Ag at the Σ9 (221)[1-10] symmetric tilt grain boundary in bcc Mo, one solute atom per 0.89 nm²
functional: r2SCAN
remark: only its sign was checked against measurements
Rice-Wang change in the work of separation per solute atom (negative if embrittling) (solute at its most stable site on either fracture surface): -1.39 eV
change in the work of separation per area (solute at its most stable site on either fracture surface): -0.25 J/m²